[GW (G0W0 from HSE06)] orthorhombic AgInSTe (I2_12_12_1, orthorhombic): calculated smallest valence-to-conduction band gap at the same k-point = 1.228 eV
[r2SCAN+SOC] Pt3Pd (I4/mmm), +1.5% biaxial strain in the (001) plane: calculated VBM–CBM gap = 0.00 eV
[r2SCAN] hexagonal CoRuTa (P6_3/mmc, hexagonal), -3% uniaxial strain along [0001]: volume per atom = 13.4 Å³ per atom
[MACE-MPA-0 (machine-learned potential)] tetragonal AlCu2Pt (I-4m2, tetragonal), on the lattice of PtNi2Al: frequency of the lowest Γ-point optical mode (negative values denote imaginary frequencies) = 114.3 1/cm
[LDA] hexagonal CaSnZn (P6_3mc, hexagonal), at 1.5 GPa: electronic DOS in a window of about ±0.2 eV centered on the Fermi energy = 0.113 states/eV per atom
[HSE06] monoclinic C4CdN4PbS4 (C2, monoclinic): calculated density = 2.944 g/cc, average nearest-neighbor distance ⟨d_NN⟩ = 1.486 Å, unit-cell parameter a = 14.55 Å, b-axis length = 5.680 Å, c lattice constant = 7.550 Å, interaxial angle β in the conventional cell = 93.68 degrees
[r2SCAN] Fr2CuF5 (P4/mmm): frequency of the lowest Γ-point optical mode (negative values denote imaginary frequencies) = 43.60 1/cm
[optB86b-vdW] orthorhombic Cu3Sn (Immm, orthorhombic): electronic DOS in a window of about ±0.4 eV centered on the Fermi energy = 0.258 states/eV per atom
[vdW-DF-C09] tetragonal Al2Au3Sc (P4/mmm, tetragonal): electronic DOS in a window of about ±0.2 eV centered on the Fermi energy = 0.392 states/eV per atom
[PBEsol] rhombohedral Al3As4B2N (R3m, rhombohedral), on the lattice of Ga3B2NAs4 (remark: without LO-TO splitting): ω_max(Γ) = 664 1/cm
[MACE-MPA-0 (machine-learned potential)] rhombohedral Ba2CuHg (R3m, rhombohedral): elastic stiffness constant C44 = 3.27 GPa, isotropic Poisson ratio (VRH) = 0.293, isotropic aggregate V_P = 1.758 km s⁻¹, polycrystalline transverse sound velocity = 0.951 km s⁻¹, Debye temperature (elastic) = 90.64 K
[HSE06] trigonal Si2SrYZn2 (P-3m1, trigonal): calculated VBM–CBM gap = 0.00 eV
[PBEsol] trigonal Al3As2Sb (P31m, trigonal): hole effective mass (harmonic mean over directions) = 0.248 m_e, Voigt–Reuss–Hill shear modulus = 33.81 GPa, polycrystalline Young's modulus (Hill) = 86.37 GPa, elastic stiffness constant C11 = 114.2 GPa, elastic stiffness constant C12 = 44.76 GPa
[r2SCAN] Sc3ZrCu2 (P4/mmm), -2.4% biaxial strain in the (001) plane: frequency of the lowest Γ-point optical mode (negative values denote imaginary frequencies) = 93.34 1/cm
[r2SCAN] tetragonal Ag2GeHgTe4 (I-42m, tetragonal), +1.5% biaxial strain in the (100) plane: c lattice constant = 12.90 Å, calculated density = 6.367 g/cc, average nearest-neighbor distance ⟨d_NN⟩ = 2.702 Å, smallest first-neighbour distance of silver = 2.776 Å, longest Ag–X distance (X = first-shell neighbor) = 2.780 Å, ε_⊥ (normal to the (100) plane) = -2.074 %
[PBEsol] GeSi2 (P-3m1), at 0.5 GPa: frequency of the lowest Γ-point optical mode (negative values denote imaginary frequencies) = 73.31 1/cm, mean κ_lat (T = 300 K) = 66.26 W/m·K, κ_L perpendicular to c at room temperature = 71.89 W/m·K, lattice thermal conductivity parallel to c (300 K) = 55.01 W/m·K, average κ_L at room temperature (isotopically pure) = 75.49 W/m·K
[PBEsol] LaGe (Pnma): intrinsic resistivity at 300 K = 66.9 micro-ohm cm; vs expt.: resistivity = 67 μΩ cm (298 K)
[r2SCAN+SOC] hexagonal HfScTi4 (P-6, hexagonal): volume per atom = 19.1 Å³ per atom
[HSE06] cubic CdF6Rb2 (Fm-3m, cubic): volume per atom = 18.8 Å³ per atom
[BEEF-vdW] orthorhombic AlNbV (Imma, orthorhombic): volume per atom = 15.7 Å³ per atom
[PBEsol] tetragonal NiPd2Ta (P4/mmm, tetragonal): volume per atom = 14.1 Å³ per atom
[HSE06] monoclinic Au2BaSeSiTe3 (Cm, monoclinic): CBM effective mass = 0.12 m_e
[rVV10] tetragonal ruthenium(VIII) oxide (I-42m, tetragonal), at 3 GPa: frequency of the lowest Γ-point optical mode (negative values denote imaginary frequencies) = 135.4 1/cm
[r2SCAN+rVV10] HfWS2Te2 (P3m1): volume per atom = 23.7 Å³ per atom